Relaxed structures from a DFT study of these cases:
- a 2-atom Ti cluster on bare rutile TiO2(110)
- a single Ti adatom on bare rutile TiO2(110)
- a 3-atom Ti cluster on bare rutile TiO2(110)
- a 4-atom Ti cluster on bare rutile TiO2(110)
- a 5-atom Ti cluster on bare rutile TiO2(110)
- a 6-atom Ti cluster on bare rutile TiO2(110)

They can include metastable forms and reference structures, such as a clean host or a free molecule. Learned potentials proposed many of the starting structures, and made any amorphous part.

A slab (H12O78Ti40, net moment 5.1 μB), relaxed in r2SCAN+rVV10 with the first 54 atoms held:
130
Lattice="10.9719 0 0 3.3121 10.4601 0 0 0 28.6" pbc="T T F"
H 0.693 0.504 2
H 3.074 2.247 2
H 5.455 3.991 2
H 7.836 5.734 2
H 10.216 7.477 2
H 12.597 9.221 2
H 6.2 1.511 2.433
O 2.484 1.582 2.391
O 4.865 3.325 2.391
H 8.581 3.255 2.433
H 10.962 4.998 2.433
O 7.245 5.068 2.391
H 2.371 6.741 2.433
O 9.626 6.812 2.391
H 4.751 8.485 2.433
O 12.007 8.555 2.391
H 7.132 10.228 2.433
O 3.415 10.298 2.391
O 6.676 0.872 3.001
O 9.057 2.615 3.001
O 11.438 4.358 3.001
O 2.846 6.102 3.001
O 5.227 7.845 3.001
O 7.608 9.588 3.001
Ti 0 0 4.27
Ti 5.486 0 4.27
O 9.032 0.152 4.27
O 4.321 1.591 4.27
Ti 2.381 1.743 4.27
Ti 7.867 1.743 4.27
O 11.413 1.895 4.27
O 6.701 3.335 4.27
Ti 4.761 3.487 4.27
Ti 10.247 3.487 4.27
O 2.821 3.639 4.27
O 9.082 5.078 4.27
Ti 1.656 5.23 4.27
Ti 7.142 5.23 4.27
O 5.202 5.382 4.27
O 11.463 6.822 4.27
Ti 4.037 6.973 4.27
Ti 9.523 6.973 4.27
O 7.583 7.125 4.27
O 2.871 8.565 4.27
Ti 6.417 8.717 4.27
Ti 11.903 8.717 4.27
O 9.964 8.869 4.27
O 5.252 10.308 4.27
O 6.676 0.872 5.538
O 9.057 2.615 5.538
O 11.438 4.358 5.538
O 2.846 6.102 5.538
O 5.227 7.845 5.538
O 7.608 9.588 5.538
O 2.398 1.731 6.31
O 4.78 3.475 6.307
O 7.166 5.222 6.307
O 9.55 6.967 6.293
O 11.925 8.707 6.296
O 3.322 10.442 6.293
Ti 1.138 0.814 7.492
Ti 6.69 0.863 7.499
O 11.009 2.446 7.542
Ti 3.571 2.595 7.451
Ti 9.071 2.623 7.536
O 2.423 4.179 7.544
Ti 11.45 4.332 7.533
Ti 5.995 4.369 7.454
O 4.816 5.934 7.541
Ti 2.86 6.092 7.499
Ti 8.414 6.141 7.499
O 7.19 7.685 7.543
Ti 5.257 7.832 7.536
Ti 10.755 7.856 7.547
Ti 7.604 9.585 7.534
O 8.626 0.723 7.579
O 4.734 1.023 7.555
O 7.13 2.775 7.552
O 9.515 4.51 7.555
O 11.897 6.232 7.588
O 3.312 7.979 7.591
O 9.551 9.435 7.575
Ti 13.085 9.56 7.56
O 5.674 9.732 7.554
O 0.035 0.01 8.829
O 9.517 6.953 8.828
O 11.915 8.709 8.794
O 2.411 1.749 8.876
O 4.781 3.484 8.864
O 7.137 5.21 8.87
O 6.625 0.95 9.532
O 2.929 5.996 9.533
O 9.083 2.7 9.596
O 11.45 4.249 9.596
O 5.341 7.811 9.595
O 7.531 9.601 9.596
Ti 5.402 0.032 10.681
O 9.058 0.186 10.724
Ti 2.446 1.77 10.653
Ti 7.877 1.829 10.68
Ti 4.81 3.501 10.651
Ti 1.681 5.11 10.682
Ti 7.082 5.165 10.663
O 11.463 6.759 10.726
Ti 4.144 6.928 10.679
O 2.934 8.549 10.722
O 9.926 8.86 10.727
Ti 0.114 0.061 10.765
Ti 9.425 6.88 10.754
Ti 11.913 8.701 10.754
O 4.344 1.602 11.067
O 11.531 1.929 11.056
O 6.699 3.29 11.115
Ti 10.255 3.481 11.097
O 2.86 3.629 11.071
O 9.015 5.018 11.055
O 5.18 5.364 11.119
O 7.527 7.051 11.059
Ti 6.437 8.698 11.096
O 5.343 10.382 11.052
O 6.968 0.482 12.223
O 9.167 2.309 12.186
O 11.376 4.635 12.188
O 2.583 6.47 12.224
O 4.989 8.014 12.185
O 7.874 9.418 12.188
Ti 8.929 0.39 12.672
Ti 11.591 6.556 12.671
Ti 3.088 8.365 12.671
Ti 9.771 9.045 12.672

A slab (H12O78Ti40, net moment 7 μB), relaxed in r2SCAN+rVV10 with the first 54 atoms held:
130
Lattice="10.9719 0 0 3.3121 10.4601 0 0 0 28.6" pbc="T T F"
H 0.693 0.504 2
H 3.074 2.247 2
H 5.455 3.991 2
H 7.836 5.734 2
H 10.216 7.477 2
H 12.597 9.221 2
H 6.2 1.511 2.433
O 2.484 1.582 2.391
O 4.865 3.325 2.391
H 8.581 3.255 2.433
H 10.962 4.998 2.433
O 7.245 5.068 2.391
H 2.371 6.741 2.433
O 9.626 6.812 2.391
H 4.751 8.485 2.433
O 12.007 8.555 2.391
H 7.132 10.228 2.433
O 3.415 10.298 2.391
O 6.676 0.872 3.001
O 9.057 2.615 3.001
O 11.438 4.358 3.001
O 2.846 6.102 3.001
O 5.227 7.845 3.001
O 7.608 9.588 3.001
Ti 0 0 4.27
Ti 5.486 0 4.27
O 9.032 0.152 4.27
O 4.321 1.591 4.27
Ti 2.381 1.743 4.27
Ti 7.867 1.743 4.27
O 11.413 1.895 4.27
O 6.701 3.335 4.27
Ti 4.761 3.487 4.27
Ti 10.247 3.487 4.27
O 2.821 3.639 4.27
O 9.082 5.078 4.27
Ti 1.656 5.23 4.27
Ti 7.142 5.23 4.27
O 5.202 5.382 4.27
O 11.463 6.822 4.27
Ti 4.037 6.973 4.27
Ti 9.523 6.973 4.27
O 7.583 7.125 4.27
O 2.871 8.565 4.27
Ti 6.417 8.717 4.27
Ti 11.903 8.717 4.27
O 9.964 8.869 4.27
O 5.252 10.308 4.27
O 6.676 0.872 5.538
O 9.057 2.615 5.538
O 11.438 4.358 5.538
O 2.846 6.102 5.538
O 5.227 7.845 5.538
O 7.608 9.588 5.538
O 2.398 1.731 6.315
O 4.78 3.476 6.316
O 7.163 5.22 6.314
O 9.545 6.954 6.312
O 11.925 8.702 6.298
O 3.338 10.443 6.312
Ti 1.196 0.86 7.478
O 11.014 2.439 7.538
Ti 3.582 2.601 7.474
Ti 11.436 4.343 7.519
Ti 5.978 4.355 7.473
Ti 2.854 6.101 7.493
Ti 8.357 6.104 7.478
O 7.194 7.676 7.538
Ti 5.251 7.848 7.52
Ti 10.735 7.852 7.481
Ti 13.096 9.581 7.482
O 8.636 0.709 7.561
Ti 6.687 0.866 7.606
O 4.739 1.018 7.588
Ti 9.073 2.602 7.588
O 7.131 2.77 7.588
O 2.435 4.195 7.579
O 9.508 4.509 7.583
O 4.797 5.925 7.579
O 11.88 6.247 7.574
O 3.303 8 7.574
O 9.561 9.421 7.561
Ti 7.624 9.575 7.587
O 5.676 9.737 7.583
O 11.904 8.729 8.809
O 10.966 0.018 8.878
O 2.39 1.728 8.865
O 4.794 3.455 8.86
O 7.166 5.225 8.865
O 9.52 6.994 8.878
O 6.695 0.857 9.592
O 9.106 2.581 9.633
O 11.45 4.252 9.556
O 2.818 6.152 9.586
O 5.335 7.808 9.556
O 7.635 9.539 9.633
Ti 4.838 3.393 10.635
Ti 1.708 4.982 10.632
Ti 4.268 6.856 10.633
Ti 12.083 8.483 10.616
Ti 0.046 0.123 10.675
Ti 2.376 1.683 10.664
Ti 7.212 5.224 10.664
Ti 9.402 6.975 10.675
Ti 7.892 1.784 10.902
Ti 8.762 10.456 10.902
O 4.345 1.582 11.035
O 6.713 3.316 11.035
O 2.924 3.601 10.99
O 5.218 5.281 10.99
O 11.425 6.718 11.002
O 2.992 8.578 11.002
O 9.025 0.028 11.13
O 11.485 1.938 11.137
Ti 10.202 3.455 11.107
O 9.108 5.103 11.078
O 7.531 7.077 11.137
Ti 6.471 8.758 11.107
O 10.094 8.845 11.13
O 5.231 10.299 11.078
O 6.753 0.777 12.202
O 9.065 2.575 12.155
O 11.546 4.517 12.182
O 2.746 6.25 12.201
O 5.053 7.797 12.182
O 7.654 9.576 12.155
Ti 11.169 9.731 12.597
Ti 11.937 6.342 12.864
Ti 3.196 7.976 12.864
Ti 12.201 8.323 14.545

A slab (H12O78Ti40, net moment 5.5 μB), relaxed in r2SCAN+rVV10 with the first 54 atoms held:
130
Lattice="10.9719 0 0 3.3121 10.4601 0 0 0 28.6" pbc="T T F"
H 0.693 0.504 2
H 3.074 2.247 2
H 5.455 3.991 2
H 7.836 5.734 2
H 10.216 7.477 2
H 12.597 9.221 2
H 6.2 1.511 2.433
O 2.484 1.582 2.391
O 4.865 3.325 2.391
H 8.581 3.255 2.433
H 10.962 4.998 2.433
O 7.245 5.068 2.391
H 2.371 6.741 2.433
O 9.626 6.812 2.391
H 4.751 8.485 2.433
O 12.007 8.555 2.391
H 7.132 10.228 2.433
O 3.415 10.298 2.391
O 6.676 0.872 3.001
O 9.057 2.615 3.001
O 11.438 4.358 3.001
O 2.846 6.102 3.001
O 5.227 7.845 3.001
O 7.608 9.588 3.001
Ti 0 0 4.27
Ti 5.486 0 4.27
O 9.032 0.152 4.27
O 4.321 1.591 4.27
Ti 2.381 1.743 4.27
Ti 7.867 1.743 4.27
O 11.413 1.895 4.27
O 6.701 3.335 4.27
Ti 4.761 3.487 4.27
Ti 10.247 3.487 4.27
O 2.821 3.639 4.27
O 9.082 5.078 4.27
Ti 1.656 5.23 4.27
Ti 7.142 5.23 4.27
O 5.202 5.382 4.27
O 11.463 6.822 4.27
Ti 4.037 6.973 4.27
Ti 9.523 6.973 4.27
O 7.583 7.125 4.27
O 2.871 8.565 4.27
Ti 6.417 8.717 4.27
Ti 11.903 8.717 4.27
O 9.964 8.869 4.27
O 5.252 10.308 4.27
O 6.676 0.872 5.538
O 9.057 2.615 5.538
O 11.438 4.358 5.538
O 2.846 6.102 5.538
O 5.227 7.845 5.538
O 7.608 9.588 5.538
O 10.946 0.077 6.325
O 2.362 1.771 6.331
O 4.743 3.518 6.331
O 7.136 5.236 6.312
O 9.492 7.021 6.32
O 11.884 8.753 6.319
Ti 2.677 6.358 7.425
Ti 1.191 0.883 7.54
Ti 6.669 0.883 7.485
O 4.737 1.028 7.528
Ti 3.616 2.537 7.469
Ti 9.11 2.649 7.499
Ti 6.019 4.302 7.511
O 9.491 4.547 7.543
Ti 8.304 6.1 7.505
O 11.787 6.278 7.529
O 7.167 7.678 7.542
Ti 10.664 7.902 7.464
O 3.289 8.11 7.495
Ti 7.551 9.569 7.504
Ti 13.074 9.675 7.487
O 5.626 9.77 7.489
O 8.608 0.739 7.636
O 11.034 2.497 7.59
O 7.138 2.779 7.573
Ti 5.249 7.88 7.611
O 9.544 9.446 7.661
O 2.469 4.269 7.801
Ti 11.395 4.377 7.795
O 4.682 5.901 7.776
O 10.948 0.014 8.897
O 2.402 1.708 8.911
O 4.845 3.336 8.928
O 7.116 5.279 8.854
O 9.54 6.973 8.886
O 11.929 8.711 8.869
Ti 3.711 4.875 9.205
O 7.437 9.629 9.526
O 6.604 0.945 9.568
O 9.153 2.739 9.563
O 2.662 6.424 9.607
O 5.178 8.011 9.593
O 11.33 4.482 9.695
Ti 8.85 10.19 10.54
Ti 7.957 1.815 10.569
O 2.799 3.858 10.621
Ti 10.9 0.1 10.726
Ti 2.135 1.872 10.718
O 5.032 5.424 10.71
Ti 7.111 5.43 10.721
Ti 9.548 6.971 10.67
Ti 11.946 8.761 10.665
O 6.79 3.449 10.885
Ti 3.933 7.293 10.877
O 8.918 0.22 11.001
O 7.655 7.251 10.953
Ti 6.312 8.849 11.031
O 10.007 8.86 11.03
O 11.266 1.96 11.145
Ti 4.822 3.33 11.08
Ti 10.171 3.587 11.119
O 8.992 5.191 11.117
O 5.169 10.399 11.148
Ti 12.522 5.321 11.209
O 11.421 6.896 11.188
O 2.821 8.732 11.326
O 3.635 2.038 11.98
O 7.714 9.856 12.107
O 8.8 2.712 12.182
O 11.418 4.377 12.257
O 3.013 5.98 12.277
O 5.406 7.641 12.26
Ti 4.878 5.849 12.674
Ti 6.985 3.042 12.842
Ti 4.932 1.074 12.857
O 6.261 1.775 13.931

A slab (H12O78Ti40, net moment 6.1 μB), relaxed in PBEsol with the first 54 atoms held:
130
Lattice="10.9719 0 0 3.3121 10.4601 0 0 0 28.6" pbc="T T F"
H 0.693 0.504 2
H 3.074 2.247 2
H 5.455 3.991 2
H 7.836 5.734 2
H 10.216 7.477 2
H 12.597 9.221 2
H 6.2 1.511 2.433
O 2.484 1.582 2.391
O 4.865 3.325 2.391
H 8.581 3.255 2.433
H 10.962 4.998 2.433
O 7.245 5.068 2.391
H 2.371 6.741 2.433
O 9.626 6.812 2.391
H 4.751 8.485 2.433
O 12.007 8.555 2.391
H 7.132 10.228 2.433
O 3.415 10.298 2.391
O 6.676 0.872 3.001
O 9.057 2.615 3.001
O 11.438 4.358 3.001
O 2.846 6.102 3.001
O 5.227 7.845 3.001
O 7.608 9.588 3.001
Ti 0 0 4.27
Ti 5.486 0 4.27
O 9.032 0.152 4.27
O 4.321 1.591 4.27
Ti 2.381 1.743 4.27
Ti 7.867 1.743 4.27
O 11.413 1.895 4.27
O 6.701 3.335 4.27
Ti 4.761 3.487 4.27
Ti 10.247 3.487 4.27
O 2.821 3.639 4.27
O 9.082 5.078 4.27
Ti 1.656 5.23 4.27
Ti 7.142 5.23 4.27
O 5.202 5.382 4.27
O 11.463 6.822 4.27
Ti 4.037 6.973 4.27
Ti 9.523 6.973 4.27
O 7.583 7.125 4.27
O 2.871 8.565 4.27
Ti 6.417 8.717 4.27
Ti 11.903 8.717 4.27
O 9.964 8.869 4.27
O 5.252 10.308 4.27
O 6.676 0.872 5.538
O 9.057 2.615 5.538
O 11.438 4.358 5.538
O 2.846 6.102 5.538
O 5.227 7.845 5.538
O 7.608 9.588 5.538
O 2.397 1.732 6.317
O 4.78 3.477 6.323
O 7.164 5.222 6.317
O 9.557 6.974 6.298
O 11.925 8.707 6.302
O 3.319 10.439 6.298
Ti 1.143 0.805 7.486
Ti 6.695 0.855 7.51
O 11.006 2.445 7.542
Ti 3.57 2.581 7.453
Ti 9.073 2.621 7.541
Ti 11.457 4.326 7.539
Ti 6.002 4.36 7.454
Ti 2.864 6.087 7.51
Ti 8.428 6.14 7.486
O 7.193 7.686 7.543
Ti 5.262 7.823 7.54
Ti 10.77 7.853 7.55
Ti 7.606 9.582 7.539
O 8.627 0.727 7.582
O 4.735 1.027 7.56
O 7.125 2.777 7.561
O 2.425 4.181 7.551
O 9.517 4.514 7.553
O 4.816 5.931 7.551
O 11.896 6.233 7.591
O 3.313 7.982 7.593
O 9.549 9.436 7.58
Ti 13.089 9.55 7.557
O 5.67 9.731 7.552
O 0.038 0.013 8.839
O 9.514 6.952 8.839
O 11.917 8.712 8.805
O 2.411 1.752 8.882
O 4.774 3.482 8.893
O 7.138 5.214 8.883
O 6.633 0.942 9.545
O 2.926 6.004 9.546
O 9.083 2.71 9.591
O 11.448 4.236 9.591
O 5.351 7.808 9.591
O 7.52 9.601 9.59
Ti 5.397 0.021 10.684
Ti 0.132 0.075 10.737
O 9.059 0.194 10.732
Ti 2.438 1.765 10.657
Ti 7.888 1.836 10.685
Ti 4.778 3.479 10.663
Ti 1.669 5.111 10.685
Ti 7.115 5.19 10.659
O 11.469 6.76 10.732
Ti 4.152 6.938 10.684
Ti 9.424 6.88 10.734
O 2.941 8.549 10.731
O 9.927 8.864 10.733
Ti 11.919 8.707 10.756
O 4.358 1.615 11.086
O 11.53 1.933 11.065
O 6.68 3.316 11.085
Ti 10.261 3.477 11.082
O 2.875 3.639 11.09
O 8.998 5.021 11.064
O 5.198 5.34 11.089
O 7.524 7.034 11.067
Ti 6.433 8.705 11.082
O 5.346 10.381 11.061
O 9.185 2.293 12.195
O 11.343 4.662 12.194
O 4.979 8.037 12.195
O 7.889 9.38 12.194
O 6.972 0.482 12.265
O 2.584 6.473 12.266
Ti 8.9 0.41 12.643
Ti 11.627 6.545 12.643
Ti 3.098 8.333 12.643
Ti 9.77 9.081 12.643

A slab (H12O78Ti40, net moment 4 μB), relaxed in rev-vdW-DF2 with the first 54 atoms held:
130
Lattice="10.9719 0 0 3.3121 10.4601 0 0 0 28.6" pbc="T T F"
H 0.693 0.504 2
H 3.074 2.247 2
H 5.455 3.991 2
H 7.836 5.734 2
H 10.216 7.477 2
H 12.597 9.221 2
H 6.2 1.511 2.433
O 2.484 1.582 2.391
O 4.865 3.325 2.391
H 8.581 3.255 2.433
H 10.962 4.998 2.433
O 7.245 5.068 2.391
H 2.371 6.741 2.433
O 9.626 6.812 2.391
H 4.751 8.485 2.433
O 12.007 8.555 2.391
H 7.132 10.228 2.433
O 3.415 10.298 2.391
O 6.676 0.872 3.001
O 9.057 2.615 3.001
O 11.438 4.358 3.001
O 2.846 6.102 3.001
O 5.227 7.845 3.001
O 7.608 9.588 3.001
Ti 0 0 4.27
Ti 5.486 0 4.27
O 9.032 0.152 4.27
O 4.321 1.591 4.27
Ti 2.381 1.743 4.27
Ti 7.867 1.743 4.27
O 11.413 1.895 4.27
O 6.701 3.335 4.27
Ti 4.761 3.487 4.27
Ti 10.247 3.487 4.27
O 2.821 3.639 4.27
O 9.082 5.078 4.27
Ti 1.656 5.23 4.27
Ti 7.142 5.23 4.27
O 5.202 5.382 4.27
O 11.463 6.822 4.27
Ti 4.037 6.973 4.27
Ti 9.523 6.973 4.27
O 7.583 7.125 4.27
O 2.871 8.565 4.27
Ti 6.417 8.717 4.27
Ti 11.903 8.717 4.27
O 9.964 8.869 4.27
O 5.252 10.308 4.27
O 6.676 0.872 5.538
O 9.057 2.615 5.538
O 11.438 4.358 5.538
O 2.846 6.102 5.538
O 5.227 7.845 5.538
O 7.608 9.588 5.538
O 2.4 1.735 6.35
O 4.78 3.478 6.347
O 7.156 5.218 6.347
O 9.541 6.963 6.327
O 11.922 8.704 6.309
O 3.335 10.453 6.328
Ti 1.182 0.844 7.54
Ti 6.69 0.862 7.523
Ti 3.582 2.6 7.506
Ti 9.079 2.617 7.516
Ti 11.441 4.337 7.517
Ti 5.982 4.358 7.513
Ti 2.861 6.093 7.523
Ti 8.378 6.113 7.533
Ti 5.253 7.843 7.516
Ti 10.736 7.837 7.517
Ti 7.607 9.572 7.517
Ti 13.108 9.577 7.506
O 8.63 0.714 7.604
O 4.741 1.023 7.632
O 11.014 2.444 7.557
O 7.125 2.77 7.63
O 2.422 4.189 7.618
O 9.505 4.515 7.564
O 4.807 5.935 7.616
O 11.891 6.245 7.623
O 7.189 7.678 7.553
O 3.302 7.99 7.616
O 9.559 9.429 7.612
O 5.67 9.742 7.568
O 11.918 8.716 8.833
O 2.4 1.744 8.944
O 4.772 3.478 8.941
O 7.154 5.225 8.935
O 9.54 6.974 8.912
O 3.315 10.45 8.911
O 9.162 2.702 9.625
O 11.358 4.247 9.627
O 5.364 7.888 9.626
O 7.501 9.514 9.627
O 6.675 0.899 9.705
O 2.891 6.066 9.707
Ti 2.44 1.767 10.74
Ti 7.944 1.923 10.689
Ti 4.767 3.472 10.736
Ti 1.613 5.047 10.681
Ti 7.134 5.205 10.736
Ti 4.252 6.967 10.69
Ti 11.916 8.706 10.66
Ti 8.631 10.448 10.679
Ti 0.135 0.079 10.769
Ti 9.411 6.872 10.771
O 8.982 0.145 11.001
O 11.541 6.811 10.999
O 2.869 8.494 11
O 9.996 8.922 11.001
O 5.306 10.338 11.146
O 4.379 1.59 11.171
O 11.478 1.911 11.152
O 6.695 3.301 11.155
Ti 10.274 3.483 11.166
O 2.856 3.669 11.177
O 9.044 5.027 11.161
O 5.188 5.361 11.16
O 7.542 7.077 11.168
Ti 6.444 8.718 11.165
O 9.101 2.307 12.337
O 11.421 4.638 12.34
O 4.965 7.956 12.337
O 7.889 9.464 12.34
Ti 8.959 0.481 12.892
Ti 11.584 6.462 12.887
Ti 3.183 8.371 12.892
Ti 9.677 9.07 12.888
O 13.148 7.04 13.655
O 10.701 10.383 13.659

A slab (H12O78Ti40, net moment 6.2 μB), relaxed in PBEsol with the first 54 atoms held:
130
Lattice="10.9719 0 0 3.3121 10.4601 0 0 0 28.6" pbc="T T F"
H 0.693 0.504 2
H 3.074 2.247 2
H 5.455 3.991 2
H 7.836 5.734 2
H 10.216 7.477 2
H 12.597 9.221 2
H 6.2 1.511 2.433
O 2.484 1.582 2.391
O 4.865 3.325 2.391
H 8.581 3.255 2.433
H 10.962 4.998 2.433
O 7.245 5.068 2.391
H 2.371 6.741 2.433
O 9.626 6.812 2.391
H 4.751 8.485 2.433
O 12.007 8.555 2.391
H 7.132 10.228 2.433
O 3.415 10.298 2.391
O 6.676 0.872 3.001
O 9.057 2.615 3.001
O 11.438 4.358 3.001
O 2.846 6.102 3.001
O 5.227 7.845 3.001
O 7.608 9.588 3.001
Ti 0 0 4.27
Ti 5.486 0 4.27
O 9.032 0.152 4.27
O 4.321 1.591 4.27
Ti 2.381 1.743 4.27
Ti 7.867 1.743 4.27
O 11.413 1.895 4.27
O 6.701 3.335 4.27
Ti 4.761 3.487 4.27
Ti 10.247 3.487 4.27
O 2.821 3.639 4.27
O 9.082 5.078 4.27
Ti 1.656 5.23 4.27
Ti 7.142 5.23 4.27
O 5.202 5.382 4.27
O 11.463 6.822 4.27
Ti 4.037 6.973 4.27
Ti 9.523 6.973 4.27
O 7.583 7.125 4.27
O 2.871 8.565 4.27
Ti 6.417 8.717 4.27
Ti 11.903 8.717 4.27
O 9.964 8.869 4.27
O 5.252 10.308 4.27
O 6.676 0.872 5.538
O 9.057 2.615 5.538
O 11.438 4.358 5.538
O 2.846 6.102 5.538
O 5.227 7.845 5.538
O 7.608 9.588 5.538
O 2.399 1.732 6.321
O 4.78 3.477 6.321
O 7.162 5.22 6.321
O 9.544 6.955 6.318
O 11.926 8.703 6.301
O 3.338 10.445 6.318
Ti 1.198 0.861 7.476
O 11.016 2.44 7.538
Ti 3.586 2.603 7.477
Ti 11.435 4.342 7.513
Ti 5.976 4.353 7.476
Ti 2.853 6.101 7.491
Ti 8.357 6.104 7.476
O 7.193 7.675 7.539
Ti 5.252 7.849 7.513
Ti 10.736 7.855 7.481
Ti 13.094 9.581 7.481
O 8.637 0.711 7.56
Ti 6.686 0.867 7.605
O 4.739 1.019 7.587
Ti 9.072 2.6 7.591
O 7.13 2.771 7.587
O 2.437 4.196 7.582
O 9.511 4.512 7.582
O 4.797 5.924 7.582
O 11.88 6.248 7.576
O 3.302 8.001 7.576
O 9.56 9.421 7.56
Ti 7.626 9.576 7.59
O 5.672 9.736 7.582
O 11.9 8.735 8.808
O 10.965 0.023 8.884
O 2.394 1.727 8.87
O 4.796 3.452 8.86
O 7.166 5.221 8.87
O 9.515 6.996 8.883
O 6.697 0.854 9.597
O 9.103 2.587 9.625
O 11.446 4.247 9.55
O 2.814 6.157 9.592
O 5.341 7.811 9.55
O 7.631 9.544 9.625
Ti 4.841 3.39 10.64
Ti 1.705 4.975 10.627
Ti 4.276 6.858 10.628
Ti 12.097 8.464 10.605
Ti 11.007 0.129 10.675
Ti 2.393 1.692 10.662
Ti 7.198 5.211 10.662
Ti 9.4 6.987 10.674
Ti 7.891 1.788 10.908
Ti 8.759 10.458 10.908
O 2.923 3.598 10.998
O 5.222 5.281 10.998
O 11.416 6.708 10.996
O 3.005 8.583 10.996
O 9.041 0.019 11.142
O 4.34 1.578 11.061
O 11.493 1.933 11.117
O 6.719 3.321 11.061
Ti 10.199 3.462 11.092
O 9.103 5.114 11.065
O 7.534 7.068 11.117
Ti 6.467 8.763 11.091
O 10.099 8.828 11.142
O 5.223 10.307 11.065
O 9.075 2.571 12.148
O 7.655 9.566 12.148
O 6.756 0.774 12.208
O 11.542 4.516 12.174
O 2.745 6.252 12.2
O 5.056 7.801 12.174
Ti 11.169 9.73 12.556
Ti 11.94 6.34 12.84
Ti 3.197 7.973 12.84
Ti 12.207 8.313 14.489

A slab (H12O78Ti40, net moment 6.4 μB), relaxed in rev-vdW-DF2 with the first 54 atoms held:
130
Lattice="10.9719 0 0 3.3121 10.4601 0 0 0 28.6" pbc="T T F"
H 0.693 0.504 2
H 3.074 2.247 2
H 5.455 3.991 2
H 7.836 5.734 2
H 10.216 7.477 2
H 12.597 9.221 2
H 6.2 1.511 2.433
O 2.484 1.582 2.391
O 4.865 3.325 2.391
H 8.581 3.255 2.433
H 10.962 4.998 2.433
O 7.245 5.068 2.391
H 2.371 6.741 2.433
O 9.626 6.812 2.391
H 4.751 8.485 2.433
O 12.007 8.555 2.391
H 7.132 10.228 2.433
O 3.415 10.298 2.391
O 6.676 0.872 3.001
O 9.057 2.615 3.001
O 11.438 4.358 3.001
O 2.846 6.102 3.001
O 5.227 7.845 3.001
O 7.608 9.588 3.001
Ti 0 0 4.27
Ti 5.486 0 4.27
O 9.032 0.152 4.27
O 4.321 1.591 4.27
Ti 2.381 1.743 4.27
Ti 7.867 1.743 4.27
O 11.413 1.895 4.27
O 6.701 3.335 4.27
Ti 4.761 3.487 4.27
Ti 10.247 3.487 4.27
O 2.821 3.639 4.27
O 9.082 5.078 4.27
Ti 1.656 5.23 4.27
Ti 7.142 5.23 4.27
O 5.202 5.382 4.27
O 11.463 6.822 4.27
Ti 4.037 6.973 4.27
Ti 9.523 6.973 4.27
O 7.583 7.125 4.27
O 2.871 8.565 4.27
Ti 6.417 8.717 4.27
Ti 11.903 8.717 4.27
O 9.964 8.869 4.27
O 5.252 10.308 4.27
O 6.676 0.872 5.538
O 9.057 2.615 5.538
O 11.438 4.358 5.538
O 2.846 6.102 5.538
O 5.227 7.845 5.538
O 7.608 9.588 5.538
O 2.401 1.73 6.332
O 4.781 3.475 6.332
O 7.163 5.217 6.332
O 9.543 6.953 6.328
O 11.927 8.701 6.31
O 3.34 10.445 6.328
Ti 1.202 0.859 7.5
Ti 3.587 2.601 7.5
Ti 11.439 4.34 7.534
Ti 5.976 4.351 7.5
Ti 2.853 6.101 7.506
Ti 8.357 6.099 7.501
Ti 5.252 7.845 7.534
Ti 10.735 7.851 7.498
Ti 13.098 9.581 7.499
O 8.637 0.708 7.579
Ti 6.688 0.864 7.625
O 4.739 1.02 7.614
O 11.018 2.438 7.563
Ti 9.074 2.6 7.629
O 7.13 2.77 7.614
O 2.437 4.194 7.599
O 9.509 4.511 7.608
O 4.798 5.923 7.599
O 11.88 6.248 7.595
O 7.194 7.673 7.563
O 3.302 8.001 7.595
O 9.562 9.42 7.579
Ti 7.625 9.573 7.628
O 5.674 9.737 7.608
O 11.898 8.738 8.841
O 10.964 0.017 8.916
O 2.393 1.728 8.906
O 4.793 3.457 8.898
O 7.165 5.223 8.905
O 9.521 6.995 8.916
O 6.704 0.844 9.638
O 11.451 4.255 9.592
O 2.813 6.157 9.627
O 5.331 7.808 9.592
O 9.105 2.576 9.67
O 7.64 9.538 9.67
Ti 12.092 8.47 10.642
Ti 0.037 0.118 10.717
Ti 2.393 1.692 10.707
Ti 4.836 3.396 10.688
Ti 1.698 4.99 10.681
Ti 7.198 5.211 10.707
Ti 4.263 6.868 10.682
Ti 9.41 6.981 10.717
Ti 7.893 1.779 10.957
Ti 8.767 10.453 10.957
O 4.344 1.577 11.106
O 6.718 3.316 11.106
O 2.917 3.603 11.054
O 9.104 5.106 11.113
O 5.218 5.288 11.054
O 11.425 6.706 11.065
O 3.003 8.574 11.065
O 5.229 10.303 11.113
O 9.043 0.014 11.199
O 11.492 1.928 11.173
Ti 10.205 3.456 11.167
O 7.539 7.067 11.173
Ti 6.47 8.756 11.166
O 10.103 8.824 11.199
O 9.074 2.566 12.222
O 7.659 9.565 12.222
O 6.757 0.772 12.275
O 11.536 4.505 12.252
O 2.746 6.251 12.283
O 5.068 7.803 12.252
Ti 11.175 9.723 12.644
Ti 11.935 6.332 12.937
Ti 3.206 7.974 12.937
Ti 12.21 8.309 14.6
